{"compound": "CdIn", "space_group": "P4/mmm", "system": "(110) surface", "method": "r2SCAN+rVV10", "work function Φ [eV]": 4.2}
{"compound": "Ga₅N₄", "space_group": "P3m1", "method": "DFT-r2SCAN", "ω_p,mid/ω_p,max (principal values)": 1, "fraction of incident solar radiation absorbed by a flat surface [%]": 69, "T_vis (daylight, 200 nm thick film) [%]": 3, "plasmonic FOM (−Re ε/Im ε) at 555 nm": 0.00, "optical reflectivity at a wavelength of 555 nm [%]": 23, "difference in %R between polarizations (λ = 555 nm) [points]": 6}
{"compound": "zircon-type O₄VYb", "method": "DFT-r2SCAN", "remark": "without scattering by spins", "κ_lat along the a axis at 300 K from the phonon Boltzmann equation in r2SCAN [W/(m·K)]": 5.01, "phonon thermal conductivity along b at 300 K from r²SCAN Boltzmann transport calculations [W/(m·K)]": 5.01, "c-axis phonon thermal conductivity κ_ph at T = 300 K (Boltzmann transport equation, r²SCAN meta-GGA) [W/(m·K)]": 6.45, "average lattice thermal conductivity κ_L at 300 K without isotope scattering (Boltzmann transport equation, r2SCAN) [W/(m·K)]": 5.50, "r2SCAN-BTE phonon thermal conductivity at 300 K, maximised over all directions [W/(m·K)]": 6.45}
{"compound": "BaN₄Th", "space_group": "C2", "method": "DFT-PBEsol", "density [g/cm³]": 7.84, "decomposition energy (negative if stable) [meV/atom]": 73, "density of states at the Fermi level [per eV per atom]": 0.46}
{"compound": "SbTe₂Tl", "space_group": "P2₁/c", "method": "DFT-HSE06", "calculated E_g^dir [eV]": 0.59, "calculated electronic band gap E_g with SOC included [eV]": 0.49}
{"compound": "MoRuV₂", "space_group": "Fm3̄m", "system": "spin-orbit: if heavy", "method": "phonons alone in r2SCAN, at 300 K", "phonon-limited electrical resistivity at 300 K [micro-ohm cm]": 15.26, "r2SCAN electron mean free path at 300 K, including any spin-orbit correction [nm]": 14.4}
{"compound": "CsNi2CoO6", "space_group": "P-31m", "method": "r2SCAN+U", "V/N [Å³ per atom]": 14}
{"compound": "GaYZn₂", "space_group": "Cmcm", "system": "(131) surface", "method": "DFT-r2SCAN", "work function Φ [eV]": 4.0}
{"compound": "Mg₃S₄V", "space_group": "P6₃/mmc", "method": "DFT-HSE06", "calculated E_g^dir [eV]": 2.86}
{"compound": "S₂Si", "space_group": "P4₂/mcm", "system": "wavelength: 248, thickness: 2000, diameter: 50, bias: 3, gap: HSE06, bands: semilocal, shift: 0.05", "method": "AMSET (on r2SCAN's bands)", "remark": "with an input set by hand", "μ_n (photodiode) [cm² V⁻¹ s⁻¹]": 97.9, "hole mobility in the photodiode [cm² V⁻¹ s⁻¹]": 46.5}
{"compound": "AsMgPSn", "space_group": "Pna2₁", "system": "wavelength: 470, thickness: 500, diameter: 20, bias: 1.2, gap: HSE06, bands: semilocal", "method": "HSE06, with r2SCAN's spin-orbit correction", "calculated photodiode band gap [eV]": 1.66}
{"compound": "ordered Mg₀.₅Hg₀.₅SnAs₂", "space_group": "I4̄", "method": "r2SCAN+rVV10", "bulk modulus B_0 [GPa]": 56}
{"compound": "MnCrVO6", "space_group": "P-421m", "method": "r2SCAN+U", "V/N [Å³ per atom]": 10}
{"compound": "anti-ThCr2Si2-type BiLa₂O₂", "system": "wavelength: 633, thickness: 10", "method": "DFT-PBEsol", "smallest principal plasma frequency ħω_p [eV]": 0.18, "ω_p,mid/ω_p,max (principal values)": 1, "optical transmission window width above the lowest-energy plasmon [eV]": 0.32, "optical reflectivity at a wavelength of 633 nm [%]": 11, "plasmonic FOM (−Re ε/Im ε) at 633 nm": 0.00, "lightness in CIE L*a*b* colour space": 49}
{"compound": "Be₄C₅N₁₀Zn", "space_group": "C2", "method": "r2SCANh", "ΔE_f [eV/atom]": -0.5}
{"compound": "BiIrK₂O₆", "space_group": "Fm3̄m", "method": "DFT-r2SCAN", "bulk modulus B_0 [GPa]": 100}
{"compound": "GeH₂Rb₂", "space_group": "P1̄", "system": "(012) surface", "method": "DFT-r2SCAN", "surface energy σ [J/m^2]": 0.1}
{"compound": "Ag₁₁B₄Li₂Sc", "space_group": "P3̄m1", "system": "(0001) surface", "method": "DFT-PBEsol", "surface energy σ [J/m^2]": 0.7}
{"compound": "In₃O₆Ta₂", "space_group": "P6₃/mcm", "method": "r2SCAN+rVV10", "optical transmission window width above the lowest-energy plasmon [eV]": 0.19, "bandwidth of hyperbolic dispersion [eV]": 3.03, "C*": 5, "lightness in CIE L*a*b* colour space": 80, "a* (CIE 1976 L*a*b*)": 2, "b* color value (+ yellow, − blue)": 5}
{"compound": "As₂CaGe", "space_group": "I4̄2d", "method": "DFT-r2SCAN", "calculated E_g^dir [eV]": 1.30}
{"compound": "Cs₂Hf₆O₁₃", "space_group": "C2/m", "system": "temperature: 300", "method": "DFT-r2SCAN", "c-axis phonon thermal conductivity κ_ph at T = 300 K (Boltzmann transport equation, r²SCAN meta-GGA) [W/(m·K)]": 4.12}
{"compound": "Ti2CoCuSn2", "space_group": "P-4m2", "method": "DFT-HSE06", "calculated E_g^dir [eV]": 0.42}
{"compound": "C₂NiSc", "space_group": "Amm2", "system": "(211) surface, no spin", "method": "DFT-PBEsol", "surface energy σ [J/m^2]": 1.9}
{"compound": "HTc₇", "space_group": "R3̄", "method": "DFT-r2SCAN", "ΔE_f [eV/atom]": 0.1}
{"compound": "BaF₈Kr", "space_group": "P422", "system": "element: F", "method": "an NMR calculation (GIPAW in r2SCAN-L)", "¹⁹F shielding tensor span [ppm]": 1603}
{"compound": "Ir₃O₈Ti", "space_group": "Immm", "system": "(001) surface", "method": "DFT-r2SCAN", "surface energy σ [J/m^2]": 1.6}
{"compound": "BaTe₆Y₂Zr", "space_group": "P3̄1m", "method": "DFT-r2SCAN", "density [g/cm³]": 4.72, "decomposition energy (negative if stable) [meV/atom]": 43, "cohesive energy E_c [eV/atom]": 4.53}
{"compound": "Cr₃F₁₀HLi₁₃Mn₂Si₁₀", "space_group": "P4mm", "method": "DFT-r2SCAN", "density [g/cm³]": 3.55, "decomposition energy (negative if stable) [meV/atom]": 40, "cohesive energy E_c [eV/atom]": 4.17}
{"compound": "SrMo2O7", "space_group": "P21/c", "system": "temperature: 300", "method": "DFT-r2SCAN", "c-axis phonon thermal conductivity κ_ph at T = 300 K (Boltzmann transport equation, r²SCAN meta-GGA) [W/(m·K)]": 0.82}
{"compound": "NiO₄PdZn", "space_group": "P4₁22", "method": "r2SCAN+U", "density [g/cm³]": 6.50, "decomposition energy (negative if stable) [meV/atom]": -44}
{"compound": "Ti4TaN5", "space_group": "P63/mmc", "method": "DFT-r2SCAN", "density [g/cm³]": 7.57, "decomposition energy (negative if stable) [meV/atom]": 11, "cohesive energy E_c [eV/atom]": 6.88, "density of states at the Fermi level [per eV per atom]": 0.36}
{"compound": "LiTiZn₂", "space_group": "Fm3̄m", "system": "(221) surface", "method": "DFT-PBEsol", "work function Φ [eV]": 3.8}